Q: What does scalar-relativistic r²SCAN give for an isolated neutral Ne–In atom pair (lowest-energy state found, classical scattering from the repulsive branch, Ne incident on In at rest, as a function of laboratory energy) (remark: not checked against measurements)?
A: The stopping cross section due to elastic nuclear collisions at 118 eV is 103 eV Å², the stopping cross section due to elastic nuclear collisions at 353 eV is 182 eV Å², the stopping cross section due to elastic nuclear collisions at 1176 eV is 297 eV Å² and the stopping cross section due to elastic nuclear collisions at 3527 eV is 418 eV Å².

Task: estimate the optB88-vdW//rev-vdW-DF2 result for CH3C(O)CHC(CH2)O(a) → CH2C(O)CHC(CH2)O(a) + H(a) on the Co(0001) facet (remark: not checked against measurements).
Answer: surface reaction energy ΔE, each adsorbate in its own cell -0.01 eV

Task: estimate the r2SCAN result for an In atom (bonded to 5 O; 2.77 Å from the defect) at interstitial H (charge +1; as a hydroxyl; nearest metals Ga at 2.4 Å, Ga at 2.6 Å, In at 2.7 Å, In at 2.8 Å and In at 2.8 Å) in amorphous InGaZnO4 (remark: not checked against measurements; a learned potential made the glass; without the cell's charged background, about 0.2 eV higher per unit of positive charge; with the core hole its sign may differ).
Answer: initial-state chemical shift of the In 1s binding energy from its mean in the defect-free film 0.81 eV and initial-state chemical shift of the In 1s XPS binding energy from the same atom's defect-free value 0.38 eV

Q: What does r²SCAN+rVV10 give for HCHO adsorbate on a clean RuAl(110) substrate (undissociated, 1.00 molecules/nm²)?
A: The shortest O-Ru bond length between adsorbate and surface is 2.24 Å, the shortest C-Ru bond length between adsorbate and surface is 2.14 Å, the shortest O-Al bond length between adsorbate and surface is 1.89 Å, the shortest H-Ru bond length between adsorbate and surface is 1.78 Å, the largest change in C-O bond length on adsorption is 0.173 Å and the largest change in C-H bond length on adsorption is 0.123 Å.

Task: estimate the ωB97M-V//ωB97X-D3(BJ) result for gas-phase negative ion formation via e⁻ + CF3SO3H → CF2SO2OH⁻ + F (parent molecule: trifluoromethanesulfonic acid) (remark: not checked against measurements).
Answer: thermodynamic threshold (T = 0 K) 2.65 eV

Task: estimate the r²SCAN+rVV10//rev-vdW-DF2 result for cyclo[CH2CH2CH2CHCH]* → cyclo[CH2CH2CHCHCH]* + H* on Ir(111) (remark: not checked against measurements).
Answer: surface reaction energy ΔE, each adsorbate in its own cell -0.29 eV

Task: estimate the LAK with a full core hole on r²SCAN geometries result for an O atom (neighbours Zn at 1.96 Å (which has 3 O), Zn at 1.97 Å (4 O), In at 2.11 Å (5 O), In at 2.16 Å (5 O); 2.71 Å from the defect) at an O vacancy (charge 0; the missing O was bonded to 2 In and 2 Zn; nearest metals Zn at 1.7 Å, In at 1.8 Å, In at 2.0 Å, Zn at 2.4 Å and Zn at 3.1 Å) in amorphous In-Ga-Zn oxide (In:Ga:Zn = 5:1:6) (1 eV broadening, energy scale calibrated to ZnO's measured peak) (remark: such values missed their lab check; a learned potential made the glass).
Answer: onset energy of the oxygen K-edge NEXAFS spectrum at the 0.25 Mb level 532.18 eV, O K-edge XAS intensity-weighted average energy (IWAE, 528–548 eV) 538.27 eV, 1st peak energy in O K-XANES (of 4 peaks) 533.8 eV, energy of the 2nd of 4 peaks in the O K-edge XANES 536.5 eV, hν at O K-edge XAS peak 3 of 4 541.3 eV and photon energy of the 4th of 4 absorption maxima at the oxygen K edge 546.4 eV

Q: What does r²SCAN+rVV10 give for the reaction HfCp(NMe2)3 → C11H22HfN3* + H* (by C-H scission; HfCp(NMe2)3 = (cyclopentadienyl)tris(dimethylamido)hafnium) at a full inhibitor layer of 3-hexyne (bound by hexyne → C6H9* + ½ H2; 3.4 per nm²) on clean W(110) surface (1.48 nm² of surface per supercell) (remark: not checked against measurements; a product has no bond to the surface, and might desorb)?
A: The ΔE, separated reactants → adsorbed products is 0.31 eV.

Q: What does r²SCAN+rVV10 give for monoclinic (P21/c) Hf0.5Zr0.5O2 with Sr on 3.12% of the cation sites and compensating vacancies on 1.56% of the O sites (clamped to the polar phase's (001) plane at -3% biaxial strain, in its own lowest orientation, one quasi-random Zr16Hf15SrO63 cell) (remark: not checked against measurements)?
A: The one third of the trace of the static dielectric tensor at fixed strain is 17.6, the zero-frequency out-of-plane permittivity, strain-clamped, with the long axis along the film normal and an in-plane twofold axis is 15.5, the mean optical dielectric constant is 4.74, the ε_min^S (static, smallest principal value) is 15.1, the intermediate principal clamped static permittivity ε^S is 18.4 and the largest eigenvalue of the static dielectric tensor at fixed strain is 19.3.

Q: What does transition-state theory on RPBE//r²SCAN+rVV10 give for the reaction O-Hf(NEtMe)2(OH)* + H2O → O-Hf(NEtMe)(OH)2* + HNEtMe (co-reactant's ligand exchange; following O-H* + Hf(NEtMe)4 → O-Hf(NEtMe)3* + HNEtMe and then O-Hf(NEtMe)3* + H2O → O-Hf(NEtMe)2(OH)* + HNEtMe; the grafted Hf is bonded to one O and one OH of the surface) on hydroxylated α-cristobalite SiO2(101) with 4.9 single silanols per nm² (slab model with a 1.63 nm² lateral cell) (remark: r2SCAN+rVV10 missed its lab check on barriers; a lower path may exist)?
A: The base-10 logarithm of the rate constant (s⁻¹) at 300 °C, with the adsorbed state as the initial state is 6.4 and the base-10 logarithm of the rate constant (s⁻¹) at 400 °C, with the adsorbed state as the initial state is 7.2.

Q: What does harmonic transition-state theory on rev-vdW-DF2 give for the reaction Mo(NH2)F6* → Mo(HF)(NH)F5* on Mo/N-terminated β-Mo2N(001) (remark: this method missed its lab check on barriers; a bond is so stretched that an adsorbate may be little more than its pieces; only an estimate, as no saddle converged)?
A: The 300 °C reverse rate constant, log10(k/s⁻¹) is 8.0.

Q: What does r²SCAN+rVV10//rev-vdW-DF2 give for SiF2CH3 on the Si-terminated (021) facet of TiSi2 in the C49 structure (axis convention a < c < b) (remark: the same calculation in rev-vdW-DF2 missed its lab check)?
A: The reaction energy of formation from gaseous CH4, SiH4, HF and H2 is -3.32 eV.

Q: What does HISS give for a Si dangling bond (backed by three O) with added O near the interface of SiO2 on the polar faces of 4H-SiC (d = 4.6 Å into a-SiO2 from interface 1, 4H-SiC(0001) Si face / a-SiO2) (remark: one site in one model; the site was built around H, so may be tight; a lower structure may be missing; not checked against measurements)?
A: The E_bind of O (isolated-atom reference, positive = stable against loss of the atom), same charge 0 with and without the atom is 5.03 eV and the energy released on capture of an isolated oxygen atom from vacuum (EF − EV = 0 in 4H-SiC) is 2.62 eV.

Task: estimate the DD-r²SCAN result for a P_O center in α-alumina (spin state with total moment 1 μB for defect charge +4 and 0 μB for defect charge +3) (remark: it has rearranged away from the named sites; an unsure charge correction).
Answer: generalised configuration coordinate offset ΔQ between the +4 and +3 charge states 2.56 amu^½ Å and peak atomic displacement for the +4/+3 charge-state pair 0.40 Å

Task: estimate the rev-vdW-DF2 result for the reaction CCCHCCC* → CHCCC* + C2* on Mo(321) (remark: this method missed its lab check).
Answer: intrinsic activation energy of the surface step, from the adsorbed reactant 0.66 eV

Task: estimate the r²SCAN with HSE06 band edges result for a Ru_C center in carbon [Fd-3m, No. 227] (remark: such peaks were too low in GaN).
Answer: Eem (radiative e⁻ capture, initial charge +1) 4.87 eV

Q: What does rev-vdW-DF2 give for Ti5Si4 [P41212, No. 92]?
A: The volume per atom is 15.1 Å³/atom.

Q: What does HSE06 give for a single oxygen vacancy with an added NH unit near the amorphous HfO2/amorphous In2O3 heterointerface (distance from interface 1 into the amorphous HfO2: 2.0 Å) (remark: one site in one model; the passivant doesn't stay bonded at the defect; this method missed its lab check)?
A: The isotropic HFCC (14N) of the atom with the largest spin population, charge state +3 is 21.4 MHz.

Task: estimate the r²SCAN ΔSCF result for an N atom (bonded to 6 Ti at 2.05 to 2.15 Å; 1.2 Å into the electrode from the electrode's outer plane that the polarization points away from) in a stack of o-Hf0.5Zr0.5O2 layer with a TiN(111) electrode on each side (remark: atoms' shifts narrowly missed their lab check; one small model of the interface; the stack's own moments are left out).
Answer: N 1s core-electron binding energy (CEBE) from the Fermi level, with one-line calibration to experiment 397.54 eV and shift in N 1s binding energy from its average over the electrode's interior nitrogen atoms 0.48 eV

Q: What does r²SCAN ΔSCF give for an Al_Si center in beta-silicon nitride (charge -1, atom: N with 2 Si at 1.69 Å and 1 Al at 1.83 Å, 1.8 Å from the defect) (remark: such values missed their lab check)?
A: The N 1s core-level shift relative to the same site in the perfect crystal is -1.38 eV, the N 1s XPS chemical shift vs. the mean of all nitrogen sites in the defect-free crystal is -1.28 eV, the initial-state N 1s binding-energy shift with respect to the corresponding site in the pristine crystal is -1.41 eV and the screening contribution to the N 1s binding-energy shift with respect to the corresponding site in the pristine crystal is 0.03 eV.

Q: What does PBEsol + Boltzmann transport give for MnP-type NiSi(010) under a monolayer of hexagonal BN (114 Å² surface cell) (remark: the same calculation in r2SCAN missed its lab check on pure metals)?
A: The fraction of drift momentum lost in surface scattering, 1 - p (0 if specular) is 0.388, the surface-scattering contribution to the resistivity–thickness product per surface, thick-film limit, averaged over current directions is 8.45 μΩ cm nm, the Δρ·d per surface, thick-film limit, I ∥ [100] is 5.71 μΩ cm nm and the Δρ·d per surface, thick-film limit, I ∥ [001] is 11.16 μΩ cm nm.

Q: What does r²SCAN+rVV10 give for CHF3 adsorbed on OH-terminated 4H-SiC(0001), with one OH on each top Si atom (undissociated, 1.02 molecules/nm²) (remark: an idealized termination)?
A: The deformation energy of the surface is 0.04 eV, the adsorbate distortion energy is 0.00 eV, the ΔE_int of the deformed adsorbate and slab is -0.30 eV, the dispersion component of the adsorption energy from the nonlocal correlation functional is -0.14 eV, the zero-point energy change upon adsorption (ΔZPE) is 0.02 eV and the highest harmonic ν̃ of the adsorbate is 3110 cm^-1.

Q: What does r²SCAN+rVV10//PBE0-D3(BJ) give for the gas-phase reaction OCHNCO → HCO + NCO (remark: not checked against measurements)?
A: The ΔHr(T = 298 K) is 385.8 kJ/mol.

Task: estimate the B2GP-PLYP-D3(BJ)//ωB97X-D3(BJ) result for gas-phase negative ion formation via e⁻ + SiH3(OCH2CF3) → SiH2(OCH2CF3)⁻ + H (remark: not checked against measurements).
Answer: thermodynamic threshold (T = 0 K) 2.19 eV